tetragonal PdV₇ [I4/mmm], Ni_Pd, 1 in 4 | r2SCAN meta-GGA | density of states within about 0.4 eV of the Fermi energy 1.029 states/eV per atom
orthorhombic AlMg₃Co₆Si₂ [Immm] | HSE06 hybrid DFT | density of states within about 0.4 eV of the Fermi energy 0.138 states/eV per atom | Voigt–Reuss–Hill shear modulus 132.9 GPa | isotropic Young's modulus in the Voigt–Reuss–Hill (VRH) scheme 319.4 GPa | frequency of the highest optical mode at Γ in the computed cell 421.6 cm⁻¹ | Poisson's ratio from the Hill-averaged bulk and shear moduli 0.202 | longitudinal wave velocity of the polycrystalline aggregate 7.558 km/s
trigonal SnSi₄C₃Ge₂ [P3m1], Si_C⁰ (next to 3 Si and 1 Sn), 30-atom cell | GFN1-xTB (tight binding) | density of states within about 0.4 eV of the Fermi energy 0.154 states/eV per atom
monoclinic In₆Mg₆Sr [C2/m], V_Mg⁰ (site 3 of 3), 26-atom cell | GGA-PBEsol | density of states within about 0.4 eV of the Fermi energy 0.431 states/eV per atom
monoclinic Ta₃Ti₃Ge₄ [C2], Ge_Ta⁰ (6-fold site), 30-atom cell | GGA-PBEsol | density of states within about 0.4 eV of the Fermi energy 0.482 states/eV per atom
trigonal HgGeSe [P3m1], Ga_Hg, 11.1% Ga | DFT-LDA | density of states within about 0.4 eV of the Fermi energy 0.248 states/eV per atom
tetragonal ZnCd₇O₈ [P4/mmm], Sb_Cd (site 3 of 4), 1 in 14 | optPBE-vdW | density of states within about 0.4 eV of the Fermi energy 0.058 states/eV per atom
NiAs-type CuSn, Mn_Sn, 1 in 16 | r2SCAN meta-GGA | density of states within about 0.4 eV of the Fermi energy 0.306 states/eV per atom | spin polarization near the Fermi level -3.30 % | net spin magnetization integrated over the cell 4.644 μB | largest on-site spin moment 4.434 μB